At the DFT-r2SCAN level, SrZnO2 (Pna2_1) shows a refractive index na (E ∥ a) of 1.934, a refractive index for light polarized along the b axis of 1.882 and a refractive index nc (E ∥ c) of 1.877. According to r2SCAN and r2SCAN+rVV10, HgZn3Te4 (Pmn2_1) has a refractive index na (E ∥ a) of 2.925, a refractive index for light polarized along the b axis of 2.902 and a refractive index nc (E ∥ c) of 2.944. At the r2SCAN and r2SCAN+rVV10 level, In2SeS2 (I4_1md) shows a n (E ⊥ c) of 2.208 and a refractive index nc (E ∥ c) of 2.152. At the r2SCAN and r2SCAN+rVV10 level, AsS5F (P1) shows a refractive index with the optical electric field at polar angle 5° from the z-axis and azimuthal angle −140° from the x-axis of 2.018, a refractive index with the optical electric field at polar angle 85° from the z-axis and azimuthal angle 59° from the x-axis of 2.352 and a refractive index with the optical electric field at polar angle 88° from the z-axis and azimuthal angle −31° from the x-axis of 2.565. At the DFT-r2SCAN level, Ag2InAlSe4 (I-4) shows a n (E ⊥ c) of 2.654 and a refractive index nc (E ∥ c) of 2.627. At the r2SCAN and r2SCAN+rVV10 level, Ag2TeSeS2 (Cc) shows a refractive index with the optical electric field at polar angle 4° from the z-axis and azimuthal angle 180° from the x-axis of 2.984, a refractive index with the optical electric field at polar angle 86° from the z-axis and azimuthal angle 0° from the x-axis of 3.191 and a refractive index for light polarized along the b axis of 3.192. Measurements on CaZn(AsO4)(OH) (P212121) find a refractive index of 1.783 (austinite, at 589 nm, greatest principal value). According to DFT-r2SCAN, CaZn(AsO4)(OH) (P2_12_12_1) has a refractive index na (E ∥ a) of 1.796, a refractive index for light polarized along the b axis of 1.790 and a refractive index nc (E ∥ c) of 1.820. Experimentally, Ca3Ga2Ge4O14 (P321) has a refractive index of 1.7996 (at 589 nm, middle principal value). At the DFT-r2SCAN level, Ca3Ga2Ge4O14 (C2) shows a refractive index with the optical electric field at polar angle 88° from the z-axis and azimuthal angle 180° from the x-axis of 1.812, a refractive index for light polarized along the b axis of 1.814 and a refractive index with the optical electric field at polar angle 2° from the z-axis and azimuthal angle 0° from the x-axis of 1.841. At the r2SCAN and r2SCAN+rVV10 level, Ag6TaVS8 (P-4m2) shows a n (E ⊥ c) of 2.233 and a refractive index nc (E ∥ c) of 2.232. At the r2SCAN and r2SCAN+rVV10 level, AuInSe2 (I-42m) shows a n (E ⊥ c) of 2.683 and a refractive index nc (E ∥ c) of 2.526. At the DFT-r2SCAN level, TaNbO5 (Cc) shows a refractive index with the optical electric field at polar angle 29° from the z-axis and azimuthal angle 180° from the x-axis of 2.105, a refractive index for light polarized along the b axis of 2.276 and a refractive index with the optical electric field at polar angle 61° from the z-axis and azimuthal angle 0° from the x-axis of 2.379. According to r2SCAN and r2SCAN+rVV10, Ge4SiS6 (Cc) has a refractive index with the optical electric field at polar angle 82° from the z-axis and azimuthal angle 180° from the x-axis of 2.623, a refractive index for light polarized along the b axis of 2.743 and a refractive index with the optical electric field at polar angle 8° from the z-axis and azimuthal angle 0° from the x-axis of 2.811. According to DFT-r2SCAN, Ag2MgSnS4 (P-42m) has a n (E ⊥ c) of 2.397 and a refractive index nc (E ∥ c) of 2.529. At the DFT-r2SCAN level, Ca2YSbO6 (R3) shows a n (E ⊥ c) of 1.917 and a refractive index nc (E ∥ c) of 1.891. At the DFT-r2SCAN level, MgCdTeSe (R3m) shows a n (E ⊥ c) of 2.408 and a refractive index nc (E ∥ c) of 2.374. According to DFT-r2SCAN, Mg2CdZnS4 (I-42m) has a n (E ⊥ c) of 2.142 and a refractive index nc (E ∥ c) of 2.110.